Computed values

Within harmonic transition-state theory on rev-vdW-DF2, the H-transfer step from adsorbed CH3C(C)CHC(CH3)CH2O to the Ru(10-11) surface, CH3C(C)CHC(CH3)CH2O* → CH3C(C)CHC(CH3)CHO* + H* (remark: this method missed its lab check on barriers) is found to have a log10 of the rate constant of the forward reaction in s⁻¹ at 200 °C of 8.7, a log10 of the rate constant of the forward reaction in s⁻¹ at 300 °C of 9.6, a log10 of the rate constant of the forward reaction in s⁻¹ at 400 °C of 10.2 and a log10 of the reverse rate constant in s⁻¹ at 300 °C, per site at unit coverages of 1.1. the reaction Mo(cyclo[CCHCHCHCH])CpCl2* → MoCpCl2* + cyclo[CCHCHCHCH]* on Mo(110) was studied in harmonic transition-state theory on r2SCAN+rVV10//rev-vdW-DF2 (remark: the same calculation in rev-vdW-DF2 missed its lab check on barriers), where its log10 of the rate constant of the forward reaction in s⁻¹ at 200 °C equals 2.2, its log10 of the rate constant of the forward reaction in s⁻¹ at 300 °C equals 4.1, its log10 of the rate constant of the forward reaction in s⁻¹ at 400 °C equals 5.4 and its log10 of the reverse rate constant in s⁻¹ at 300 °C, per site at unit coverages equals 7.8. Within harmonic transition-state theory on optB88-vdW//rev-vdW-DF2, the step Cu(CH3N(CH3)CH2CH(CH2)O)* → Cu* + CH3N(CH3)CH2CH(CH2)O* on the Al-terminated θ-CuAl2(001) surface (remark: the same calculation in rev-vdW-DF2 missed its lab check on barriers) is found to have a log10 of the rate constant of the forward reaction in s⁻¹ at 200 °C of 7.3, a log10 of the rate constant of the forward reaction in s⁻¹ at 300 °C of 8.3 and a log10 of the rate constant of the forward reaction in s⁻¹ at 400 °C of 8.9. Within harmonic transition-state theory on RPBE//rev-vdW-DF2, the reaction Al(Me-amd)(CH3)2* → Al(CH3)2* + Me-amd* on Al/Co-terminated CoAl(110) (Me-amd: N,N'-dimethylacetamidinate) (remark: a bond is so stretched that an adsorbate may be little more than its pieces; the barrier may be far too high, as the path may not begin at the reactant's lowest pose) is found to have a log10 of the rate constant of the forward reaction in s⁻¹ at 200 °C of 5.4, a log10 of the rate constant of the forward reaction in s⁻¹ at 300 °C of 6.5 and a log10 of the rate constant of the forward reaction in s⁻¹ at 400 °C of 7.2.